Calculated properties

Crystal, System, Theory, Remark, Isotropic ⁶⁹Ga hyperfine coupling [MHz], Principal ⁶⁹Ga hyperfine value (smallest in size) [MHz], Principal ⁶⁹Ga hyperfine value (middle in size) [MHz], Principal ⁶⁹Ga hyperfine value (largest in size) [MHz]
amorphous Ga-Zn-O with Ga:Zn = 1:2, "Ga atom (neighbours O at 1.83, 1.89, 1.91, 1.92 and 2.11 Å; nearest metal Ga at 2.71 Å; 4.63 Å from the defect) at an O vacancy (charge +1; the missing O was bonded to 2 Ga and 1 Zn; nearest metals Zn at 1.4 Å, Ga at 2.1 Å, Ga at 2.5 Å, Ga at 2.7 Å and Ga at 3.3 Å)", r²SCAN, not checked against measurements; a learned potential made the glass; this method's Ga and In couplings were 30 to 70% too small in two measured radicals; the isotropic part lacks core polarization; this form is never the stable one in HSE06, 39.8, 38.9, 39.5, 41.1